Simulation summary

monoclinic SnSi11 (space group C2) by r²SCAN (remark: doubtful) → effective mass of electrons 0.26 m₀
PbSnSSe (space group P3m1) by PET-OMAD-S (machine-learned potential) → elastic stiffness coefficient c44 30.46 GPa, ν_VRH 0.234, longitudinal wave velocity of the polycrystalline aggregate 2.872 km/s, transverse sound velocity vt of the polycrystalline aggregate 1.692 km/s, elastic-constant Debye temperature TD 187.1 K
ZnGe2SiTe2 (space group R3m), neutral Te-on-Zn antisite, 24-atom cell, from the pure elements by PBE+D3(BJ) → energy of formation 1.13 eV
monoclinic AlGa3As4 (space group Cm), (010) surface, film 4.1 angstroms in thickness by HSE06@PBE → E_vac − E_CBM 3.44 eV
stishovite (SiO2) (space group P42/mnm), (100) surface, film 19.0 angstroms in thickness by BKS (force field) → surface energy σ 3.05 J m⁻²; vs experiment: SiO2 (phase not stated): mean surface energy 0.287 J/m²
tetragonal HfTiCN (space group P4/mmm) by GGA-PBEsol → incompressibility 270 GPa
orthorhombic GaCa (space group Cmcm) by GGA-PBE → DOS within ~0.2 eV of EF 0.464 states/eV per atom
trigonal ZnHgMgTe3 (space group P3m1) by r²SCAN (remark: without LO-TO splitting) → maximum zone-center phonon frequency (no LO-TO splitting) 261 cm^-1